At the HSE06 on r2SCAN geometries level, an O atom (neighbours Ga at 1.82 Å (which has 4 O), In at 2.09 Å (4 O), In at 2.13 Å (3 O); 3.35 Å from the defect) at an O vacancy holding one H (charge -1; as H on metal; the missing O was bonded to 1 In, 1 Ga and 1 Zn; nearest metals In at 2.0 Å, Zn at 2.0 Å, Ga at 2.0 Å, Ga at 3.0 Å and Zn at 3.7 Å) in amorphous InGaZnO4 of low density (4.75 g/cm³) (remark: such values missed their lab check; a learned potential made the glass; it may ionize in a larger cell; metals trap two of the electrons, and in HSE06 such forms are almost never as stable as charge +1) shows a ¹⁷O quadrupolar coupling constant C_Q of 4.35 MHz and an electric field gradient asymmetry parameter of 0.36.